First-principles data

gaseous Ru(dmpd)2, name: bis(2,4-dimethylpentadienyl)ruthenium by r²SCAN-D4//ωB97X-D3(BJ) (remark: not checked against measurements) => ionization energy without geometry relaxation 6.87 eV, adiabatic ionisation potential (AIP) 6.37 eV